Computed values

- ZrMo3S8 (Imm2): rev-vdW-DF2 heat of formation -1.08 eV per atom
- ordered Zn0.5Cd0.5S0.5Se0.25Te0.25 (Ama2): r²SCAN heat of formation -0.73 eV per atom
- PbPtO4 (P2/m): PBEsol heat of formation -0.75 eV per atom
- Sr2CoSbO6 (I4/m): HSE06 (remark: not the ground state; doubtful: it includes the strain energy of another functional's geometry) heat of formation -2.09 eV per atom
- ordered AlTe0.5Se0.25S0.25 (R3m): LDA heat of formation -0.51 eV per atom
- MgCd2Sn3O6 (P4mm): rev-vdW-DF2 heat of formation -1.34 eV per atom
- LiPd2Sb (Fm-3m): HSE06 heat of formation -0.79 eV per atom
- GaBiSe2 (C2/c): MACE-MPA-0 (machine-learned potential) heat of formation -0.33 eV per atom
- Mn5Co (Amm2): r2SCAN+rVV10 (remark: doubtful: it includes the strain energy of another functional's geometry) heat of formation 0.43 eV per atom
- Ta2OsIr2NiZn2 (C2): PBEsol heat of formation -0.36 eV per atom
- Na2Hg2AsP (P-4m2): HSE06 (remark: doubtful: it includes the strain energy of another functional's geometry) heat of formation -0.24 eV per atom
- Zr3PdSi3 (C2/m): PET-OMat-S (machine-learned potential) heat of formation -0.94 eV per atom
- Ba6Bi3O2 (I4/mmm): HSE06 heat of formation -1.62 eV per atom
- Zr4Au (C2/m): r²SCAN heat of formation -0.23 eV per atom
- MgAuB4 (P6/mmm): mBEEF heat of formation 0.24 eV per atom
- Ni5Cu2Sn (I4/mmm): r²SCAN (remark: doubtful: it includes the strain energy of another functional's geometry) heat of formation -0.02 eV per atom
- Ba2PdS (Fd-3m): PBEsol heat of formation -1.19 eV per atom
- Ta2RuPt (Cmmm): BLYP (remark: doubtful: it includes the strain energy of another functional's geometry) heat of formation -0.45 eV per atom
- RbLiPtF6 (P-31m): rSCAN (remark: doubtful: it includes the strain energy of another functional's geometry) heat of formation -1.77 eV per atom
- Cr4Co8Sn3Si (R-3m): PBEsol heat of formation -0.05 eV per atom
- AsSeBr (P3m1): vdW-DF3-opt2 heat of formation -0.41 eV per atom
- ordered Nb0.3Ta0.7 (C2/m): PET-MAD-S 1.6 (machine-learned potential) heat of formation 0.00 eV per atom
- TiPdS2 (P-6m2): r²SCAN heat of formation -1.04 eV per atom
- SnBiSe3 (R-3): rev-vdW-DF2 heat of formation -0.31 eV per atom